Computed values

* RhCu2Au [P4/mmm]: DFT-r2SCAN mean Bader basin volume (Rh) 15.4 Å³, mean Bader basin volume (Cu) 10.6 Å³, mean Bader basin volume (Au) 17.7 Å³
* Bi2MnIrO8 [Cmmm]: r2SCAN+U log moment slope with log volume 1.58, hydrostatic bulk modulus 120 GPa
* tetragonal O₄Pd₂Pr [#88]: DFT-r2SCAN site moments without 4f moments (Pd) 0.08 μB
* quartz-type boron arsenate [P3<sub>1</sub>21]: DFT-r2SCAN field gradient Vzz (B) 0.057 ×10²¹ V/m², field gradient's asymmetry (B) 0.84, quadrupole coupling size (B) 0.056 MHz, highest NQR line (B) 0.031 MHz, field gradient Vzz (As) 3.75 ×10²¹ V/m², field gradient's asymmetry (As) 0.15
* ordered VW<sub>0.25</sub>Mo<sub>0.75</sub> [Pmmm]: DFT-r2SCAN calculated band gap with spin-orbit coupling 0.00 eV
* C<sub>14</sub>H<sub>9</sub>NOS [P2<sub>1</sub>]: r2SCAN + SOC valence spin splitting 0.00 meV, conduction spin splitting 0.00 meV
* Rb3Pr2PmS6 [C2/m]: DFT-HSE06 (remark: 4f levels left out) calculated band gap 3.13 eV
* Hf4In5Ga2 [P2/m]: DFT-r2SCAN nearest neighbours (Ga–Ga) 2.63 Å, nearest neighbours (In–Ga) 2.84 Å, nearest neighbours (Hf–Ga) 2.85 Å, nearest neighbours (In–In) 2.98 Å
* Ra2SrV2O8 [R3m]: DFT-r2SCAN formation energy -3.07 eV/atom
* PdPt2 [I4/mmm]: DFT-r2SCAN formation energy -0.02 eV/atom
* BaMg<sub>2</sub>Hf<sub>2</sub>O<sub>7</sub> [I4/mmm]: DFT-r2SCAN quadrupole coupling size (Mg) 5.64 MHz, highest NQR line (Mg) 1.69 MHz, field gradient Vzz (Hf) -0.72 ×10²¹ V/m², field gradient's asymmetry (Hf) 0.00, quadrupole coupling size (Hf) 58.5 MHz, highest NQR line (Hf) 12.5 MHz
* Cs3MgBr5 [I4/mcm]: r2SCAN+rVV10 electron mass (in the ab plane) 0.37 m_e, electron mass (along c) 0.35 m_e
* Zn<sub>4</sub>Ni<sub>5</sub>Te<sub>3</sub>O<sub>18</sub> [C2/c]: r2SCAN+U electrons per atom (filled shells, Zn 3d) 9.9, band centre from the valence band top (filled shells, Zn 3d) -4.84 eV, electrons per atom (filled shells, Ni 3d) 8.2, band centre from the valence band top (filled shells, Ni 3d) -2.59 eV, electrons per atom (filled shells, Te 5s) 0.7, band centre from the valence band top (filled shells, Te 5s) -10.17 eV
* Pd5Bi [Cmme]: DFT-r2SCAN mean Bader basin volume (Pd) 16.0 Å³, mean Bader basin volume (Bi) 18.3 Å³
* YRu<sub>2</sub>Ga<sub>2</sub>B [P4/mmm]: DFT-r2SCAN wavelength (dip in reflectance) 480 nm, reflectance (dip in reflectance) 37 %
* Mg6PdSn2 [P-62m]: DFT-r2SCAN states at Fermi level with spin-orbit coupling 0.34 per eV per atom